Calculations on ZrNb2MoC4 (R-3m, #166) with WC yield a mean density of states in a window of roughly ±0.2 eV centred on EF of 0.371 states/eV per atom.
With HLE17, we obtain for CrCo2Sn (Fm-3m, #225) (with the lattice vectors of CrRh2Sn) a mean density of states in a window of roughly ±0.2 eV centred on EF of 1.064 states/eV per atom, an average Fermi velocity of 2.905 10⁵ m/s, a spin polarization near the Fermi level of -46.78 % and a maximum local spin moment of 3.823 μ_B.
With r2SCAN, we obtain for hcp elemental rhodium (P63/mmc, #194) a mean density of states in a window of roughly ±0.2 eV centred on EF of 1.649 states/eV per atom, an average Fermi velocity of 3.880 10⁵ m/s and an E − E_fcc of 45.39 meV/atom.
With HSE06, we obtain for Ti3SbO2 (P-3m1, #164) a mean density of states in a window of roughly ±0.2 eV centred on EF of 0.546 states/eV per atom.